First-principles data

A neutral interstitial boron atom in tetragonal EuRu2P2 in I4/mmm (25-atom cell, μi = μi(pure element)) was studied in DFT-PBEsol, where its energy of formation equals 2.43 eV.
A neutral Zr vacancy in ZrCo2Zn in Fm-3m (32-atom cell, from the pure elements) was studied in DFT-PBEsol, where its energy of formation equals 4.19 eV.
A neutral iron-site vacancy in tetragonal FeIrO4 in I41md (24-atom cell, μi = μi(pure element)) was studied in mBEEF (remark: doubtful: it includes the strain energy of another functional's geometry), where its energy of formation equals 5.54 eV.
A neutral molybdenum self-interstitial in trigonal Ta2VMoC2 in P3m1 (24-atom cell, μi = μi(pure element)) was studied in DFT-HSE06 (remark: doubtful: it includes the strain energy of another functional's geometry), where its energy of formation equals 5.68 eV.
Within DFT-HSE06, a neutral Si vacancy (site 4 of 7) in Ge9Si7 in Pmm2 (32-atom cell, Ge-rich) (remark: doubtful: it includes the strain energy of another functional's geometry) is found to have an energy of formation of 3.27 eV.
Within DFT-r2SCAN, a neutral Ru-on-Co antisite (next to 9 Co and 3 Ni) in RuCo2Ni in P3m1 (36-atom cell, from the pure elements) is found to have an energy of formation of 0.40 eV.
Within DFT-HSE06, a neutral osmium antisite on the iodine site (site 4 of 5) in triclinic La6OsI10 in P-1 (34-atom cell, μi = μi(pure element)) is found to have an energy of formation of 5.45 eV.
A neutral antimony antisite on the zirconium site (5-fold site) in hexagonal Zr5Sb3 in P63/mcm (48-atom simulation cell, Sb-rich chemical potentials) was studied in DFT-HSE06 (remark: doubtful: it includes the strain energy of another functional's geometry), where its energy of formation equals -2.01 eV.
Within DFT-r2SCAN, a neutral Hf vacancy (11-fold site) in Hf6NiTe2 in P31m (27-atom cell, from the pure elements) is found to have an energy of formation of 1.35 eV.
Within SCAN+rVV10, a neutral Si-on-Ge antisite in Ti3TaGe2Si6 in C222 (24-atom cell, from the pure elements) (remark: doubtful: it includes the strain energy of another functional's geometry) is found to have an energy of formation of -0.14 eV.
A neutral cadmium-site vacancy (site 2 of 3) in triclinic Cd3Hg3S5Se in P1 (36-atom cell, μi = μi(pure element)) was studied in r2SCAN+D3(BJ)-ATM, where its energy of formation equals 3.72 eV.
A neutral cesium-site vacancy in monoclinic CsAuCdSe2 in C2/m (30-atom cell, μi = μi(pure element)) was studied in DFT-PBEsol, where its energy of formation equals 3.16 eV.